Computed values

Q: What does DFT-r2SCAN give for MgHg₂Te₃ (space group Imm2, #44) (temperature: 300)?
A: The κL along the highest-κ direction at 300 K (r2SCAN, BTE) is 0.89 W/m-K, the direction-averaged phonon thermal conductivity of the isotopically pure crystal at 300 K from the Boltzmann transport equation with r2SCAN is 0.75 W/m-K, the relative weight of four-phonon processes in the scattering of heat-conducting phonons at 300 K (r2SCAN Boltzmann transport) is 32.5 %, the cutoff MFP giving half of the total lattice thermal conductivity at 300 K by the BTE with the r2SCAN meta-GGA is 44.3 nm, the lattice thermal conductivity along the a axis at 300 K from the Boltzmann transport equation with r2SCAN is 0.89 W/m-K and the κL along b at 300 K (r2SCAN, phonon BTE) is 0.58 W/m-K.

Task: estimate the DFT-r2SCAN result for SrLuCuS₃ (space group Cmcm, #63).
Answer: heat of formation -1.92 eV/atom

Task: estimate the DFT-r2SCAN result for KTbS₂ (space group R-3m, #166).
Answer: bulk modulus K 47 GPa

Task: estimate the r²SCANh, of the electrons alone, at long wavelengths result for sapphire (Al₂O₃).
Answer: birefringence 0.008 and optical refractive index 1.733
In the lab, it shows a size of the birefringence of 0.008 (sapphire, single crystal, at 1053 nm) and a refractive index of 1.7 (sapphire, infrared window).

Q: What does DFT-r2SCAN give for AgMg₂AlTe₄ (space group Pmn2₁, #31)?
A: The volumetric mass density is 4.46 g/cm3 and the cohesive energy is 3.11 eV/atom.

Q: What does DFT-PBEsol give for Zr2AlN (space group P63/mmc)?
A: The volumetric mass density is 5.77 g/cm3, the decomposition energy (negative if stable) is 26 meV atom⁻¹ and the density of states at the Fermi energy is 0.39 per eV per atom.

Q: What does DFT-r2SCAN give for TiMo₄ (space group R-3m, #166)?
A: The lowest principal value of ρe-ph at 300 K from r2SCAN with any correction for spin-orbit interaction is 6.72 μΩ-cm.

Q: What does AMSET without the carriers' screening of phonons (r²SCAN's bands fitted to HSE06's, with spin-orbit coupling) give for PbGe₃Se₄ (space group Pm, #6)?
A: The μp at 600 K from AMSET is 10 cm2/V·s, the maximum p-type power factor at 600 K from AMSET is 7.0 μW/(cm K²), the S (AMSET, p = 10¹⁹ cm⁻³, T = 600 K) is 395 uV/K, the p-type zT_max at 600 K for an assumed κ_lat is 0.33, the second-best-axis μp at 600 K computed with AMSET is 12 cm2/V·s and the inverse hole lifetime due to polar phonons in the impurity-free crystal at 600 K is 192.4 per ps.

Q: What does DFT-r2SCAN give for Tl₇Te₅ (space group C2/m, #12)?
A: The heat of formation is -0.28 eV/atom.

Q: What does DFT-r2SCAN give for Sr3Ta4O12 (space group Im-3m)?
A: The volumetric mass density is 7.67 g/cm3, the decomposition energy (negative if stable) is 26 meV atom⁻¹, the cohesive energy is 6.98 eV/atom and the density of states at the Fermi energy is 0.18 per eV per atom.

Task: estimate the DFT-HSE06 result for CaZrV₂O₈ (space group I-4m2, #119).
Answer: κph(300 K) along a from HSE06 Boltzmann transport calculations 4.65 W/m-K, HSE06 phonon thermal conductivity in the b direction at 300 K from Boltzmann transport theory 4.65 W/m-K, lattice thermal conductivity along the c axis at 300 K (BTE, HSE06) 6.45 W/m-K, phonon mean free path at which the normalized cumulative κL reaches 0.5 (BTE with HSE06, T = 300 K) 13.6 nm, average isotopically pure lattice thermal conductivity at 300 K (BTE, HSE06) 5.27 W/m-K and Γ_4ph/Γ_total of heat-carrying modes (300 K, BTE, HSE06) 8.4 %

Task: estimate the Boltzmann equation in r²SCAN+U result for CoSb₂O₆ (space group P-31m, #162).
Answer: proportion of κ_lat due to intermode phonon tunnelling at 300 K (Boltzmann transport, r²SCAN+U) 1.74 % and mean relative phonon linewidth at 300 K (BTE, r2SCAN+U) 1.04 %